Simulation summary

With LAK on r2SCAN geometries, we obtain for an O atom (bonded to 3 Ga; 2.81 Å from the defect) at an O vacancy holding one H (charge +1; as H on metal; the missing O was bonded to 1 In, 1 Ga and 2 Zn; nearest metals Ga at 1.9 Å, Zn at 2.0 Å, In at 2.3 Å, Zn at 2.6 Å and Ga at 3.5 Å) in amorphous InGaZnO4 of low density (5.53 g/cm³) (remark: such values missed their lab check; a learned potential made the glass) a ¹⁷O NMR quadrupolar coupling parameter C_Q of 4.45 MHz.